First-principles data

| Crystal | Space group | System | Functional | Remark | Result |
|---|---|---|---|---|---|
| Ag | Fm-3m | free-standing 0.77 nm diameter [111] nanowire, 19 atoms per repeat, 300 K, current along the wire | r2SCAN | not checked against measurements | conductance in the ballistic limit 5.83 G₀; G_ballistic/A 0.977 ×10¹⁵ S/m²; ballistic conductance per unit area normalised by its bulk value 1.13; σ/σ_bulk (same constant τ) 0.800 |
| Ir3Sn7 | Im-3m | relaxed using the r2SCAN functional | PBEsol | - | ballistic conductance per unit area across the (001) plane 0.0879 ×10¹⁵ S/m²; ballistic conductance per unit area across the (110) plane 0.0844 ×10¹⁵ S/m²; ballistic conductance per unit area across the (111) plane 0.0851 ×10¹⁵ S/m² |
| rutile TiO2 with 1 Al for Ti and 1 interstitial H in 8 formula units | - | lowest arrangement found, (101) film clamped to the lattice of RuO2, space group P1, the ideal rutile cell's axes | r²SCAN+rVV10 | not checked against measurements; for one orientation of the dopants; undoped rutile TiO2 comes out much too soft; includes local shifts around the defects | average polar shift of Ti in the a direction 0.004 angstrom; polar displacement parallel to b averaged over titanium sites 0.028 angstrom; c component of the average Ti polar displacement 0.045 angstrom; ionic dipole moment per unit volume from formal charges 8.7 μC cm⁻² |
| adsorbed AlH(CH3)F on Al/Rh-terminated RhAl(110) | - | - | rev-vdW-DF2 | - | shortest Al-Rh distance (adsorbate Al, surface Rh) 2.51 angstrom; minimum Al(ads)-Al(surf) bond distance 2.76 angstrom; shortest F-Al distance (adsorbate F, surface Al) 1.91 angstrom; shortest H-Rh distance (adsorbate H, surface Rh) 1.65 angstrom; d(Al–C) in the adsorbate 1.95 angstrom; d(C–H) in the adsorbate 1.10 angstrom |
| monoclinic (P21/c) Hf0.5Zr0.5O2 with Al on 12.5% of the cation sites, Ti on 6.25% of the cation sites and compensating vacancies on 3.12% of the O sites | - | stress-free, one quasi-random Hf13Zr13Al4Ti2O62 cell | r2SCAN | not checked against measurements; a more distorted form of the stress-free polar phase is lower | total energy difference with respect to the polar Pca2_1 polymorph -64.0 meV per formula unit |
| bare W(110) | - | WCl5 adsorbed on a full inhibitor layer of acetylacetone (enol) (bound by Hacac → C5H7O2* + ½ H2; 2.7 per nm²), less one molecule per cell,, 1.48 nm² cell | rev-vdW-DF2//r²SCAN+rVV10 | not checked against measurements | adsorption energy of the intact molecule, negative when bound -5.63 eV |
| polar orthorhombic (Pca21) Hf0.5Zr0.5O2 with Gd on 6.25% of the cation sites, Ti on 3.12% of the cation sites and compensating vacancies on 1.56% of the O sites | - | stress-free, one quasi-random Zr15Hf14Gd2TiO63 cell, uniform polarization reversal with the polar and spacer layers swapping roles | r2SCAN | the same calculation in r2SCAN+rVV10 missed its lab check; real films switch at far lower fields | intrinsic coercive field from max. dE/dP along the path, forward switching 9.1 MV/cm; intrinsic coercive field from the maximum slope of the switching path, backward 7.2 MV/cm |
| near-interfacial oxygen vacancy in the SiO2/GaN(1-100) system | - | layer: amorphous SiO2, distance from interface 2: 5.4 Å, bonded atoms: 2 Si | TASK | one site in one model; one charge is only metastable; the same calculation in HSE06 missed its lab check | (+1/0) charge transition level above the VBM of GaN -0.09 eV |